Simulation summary

## monoclinic Pb3Zr2SnO9 (Cm)
DFT-r2SCAN results
conduction-band effective mass: 0.37 m0

## trigonal Ta3Si5C8 (P3m1)
rSCAN results
mean density of states in a window of roughly ±0.4 eV centred on EF: 0.281 states/eV per atom

## AuCoF6, neutral V_{F} (site 2 of 3) in a sheet, 32-atom supercell
HSEsol results
remark: doubtful
EA: 7.39 eV

## (010) monoclinic Cs2SnHg2Te4 surface (C2/m), 9.4 Å slab
WC results
ionization potential: 3.92 eV

## cubic Ta2NbRu (Fm-3m)
DFT (LDA) results
remark: doubtful: it includes the strain energy of another functional's geometry
E_f: -0.24 eV/atom

## tetragonal Fe4PtNi3 (P4/mmm), Pd_{Ni} (site 1 of 3), 1 out of 12
r2SCAN+rVV10 results
mean density of states in a window of roughly ±0.4 eV centred on EF: 0.609 states/eV per atom
spin polarization near EF: -55.14 %
net spin magnetisation per cell: 56.19 μB
maximum local spin moment: 3.074 μB

## (101) tetragonal La4YSn3 surface (I4/mcm), 11.1 Å slab
DFT-r2SCAN results
mean nearest-neighbor separation: 3.207 angstrom
slab thickness between the outermost nuclei: 9.737 angstrom
minimum interatomic distance: 3.043 angstrom

## tetragonal Nb4AlB (P4/mcc), neutral B_{Al}, 24-atom supercell
DFT-PBEsol results
mean density of states in a window of roughly ±0.4 eV centred on EF: 0.583 states/eV per atom